Computed values

formula & symmetry & case & theory & result & expt. \\
\hline
Au3Cd & Pm-3m & at 6 GPa & AM05 & wavenumber of the lowest-lying optical phonon at the Brillouin zone centre (negative if imaginary) 86.53 cm-1 & - \\
θ-Al$_2$O$_3$ & - & uniaxially strained by -2% along [001] & DFT-PBEsol & wavenumber of the lowest-lying optical phonon at the Brillouin zone centre (negative if imaginary) 179.8 cm-1; ⟨ε$_∞$⟩ 3.180; n$_{avg}$ (long-wavelength limit, mean over directions) 1.783 & unstrained Al2O3 (phase not stated): electronic permittivity = 3.05, refractive index = 1.76 (at 760 nm) \\
MoSiC$_2$ & P3m1, no. 156 & uniaxially strained by +1.5% along [0001] & DFT-r2SCAN & wavenumber of the lowest-lying optical phonon at the Brillouin zone centre (negative if imaginary) 164.8 cm-1 & - \\
MnBr$_2$ & P-3m1, no. 164 & fixed CoBr$_2$ cell & vdW-DF2 & wavenumber of the lowest-lying optical phonon at the Brillouin zone centre (negative if imaginary) 88.06 cm-1 & - \\
ordered Al$_{0.5}$In$_{0.5}$GaO$_3$ & R3, no. 146 & - & SevenNet-l3i5 (machine-learned potential) & wavenumber of the lowest-lying optical phonon at the Brillouin zone centre (negative if imaginary) 144.2 cm-1 & - \\
Bi$_2$Sb$_4$SeTe$_8$ & Cm, no. 8 & - & SevenNet-l3i5+D3(BJ) (machine-learned potential) & wavenumber of the lowest-lying optical phonon at the Brillouin zone centre (negative if imaginary) 31.88 cm-1 & - \\
B$_2$NP & P-6m2, no. 187 & - & vdW-DF2 & wavenumber of the lowest-lying optical phonon at the Brillouin zone centre (negative if imaginary) -270.1 cm-1 & - \\
VWCN & Pmm2, no. 25 & - & MACE-MPA-0 (machine-learned potential) & wavenumber of the lowest-lying optical phonon at the Brillouin zone centre (negative if imaginary) 146.5 cm-1 & - \\
InGaAlSb$_3$ & P3m1, no. 156 & - & PET-OMAD-S (machine-learned potential) & wavenumber of the lowest-lying optical phonon at the Brillouin zone centre (negative if imaginary) 24.33 cm-1 & - \\
MnAlPb & P4/nmm, no. 129 & - & SevenNet-l3i5 (machine-learned potential) & wavenumber of the lowest-lying optical phonon at the Brillouin zone centre (negative if imaginary) 65.23 cm-1 & - \\
ordered Cd$_{0.5}$Zn$_{0.5}$Cl$_2$ & - & two-dimensional (2D) nanosheet, biaxially strained in plane by +0.5% & PET-OMat-S (machine-learned potential) & wavenumber of the lowest-lying optical phonon at the Brillouin zone centre (negative if imaginary) 52.17 cm-1 & - \\
Mg$_4$CdPdAs$_4$ & Pm, no. 6 & - & DFT-PBEsol & wavenumber of the lowest-lying optical phonon at the Brillouin zone centre (negative if imaginary) 40.79 cm-1 & - \\